Calculated properties

- Hg₃Mg₂Te₅ [I4̄m2, no. 119], -0.8% biaxial strain in the (001) plane: SevenNet-0 (machine-learned potential) energy difference ΔE with respect to the unstrained lattice 0.468 meV per atom, mean in-plane stress σ∥ (positive = tensile) -0.263 GPa